cubic lithium beryllium antimonide LiBeSb [F-43m, cubic] by derived from a calculation of masses (PBEsol's bands fitted to HSE06's, with spin-orbit coupling) -> HSE06-calculated limited DOS effective mass of electrons 1.74 m_0
monoclinic ordered Zr0.5Ti0.5S3 [Pm, monoclinic], carriers: electrons by derived from a calculation of masses (PBEsol's bands fitted to HSE06's, without spin-orbit coupling) -> HSE06-calculated limited DOS effective mass of electrons 0.95 m_0
orthorhombic radium sulphide (RaS) [Cmcm, orthorhombic] by derived from a calculation of masses (PBEsol's bands fitted to HSE06's, without spin-orbit coupling) -> HSE06-calculated limited DOS effective mass of electrons 0.51 m_0
rhombohedral Ca2ThSb2I2 [R-3m, rhombohedral], carriers: electrons by derived from a calculation of masses (PBEsol's bands fitted to HSE06's, without spin-orbit coupling) -> HSE06-calculated limited DOS effective mass of electrons 1.50 m_0
trigonal ZrSeS [P3m1, trigonal] by derived from a calculation of masses (PBEsol's bands fitted to HSE06's, with spin-orbit coupling) -> HSE06-calculated limited DOS effective mass of electrons 1.98 m_0
monoclinic zirconium trisulphide (ZrS3) [P21/m, monoclinic] by derived from a calculation of masses (PBEsol's bands fitted to HSE06's, without spin-orbit coupling) -> HSE06-calculated limited DOS effective mass of electrons 0.86 m_0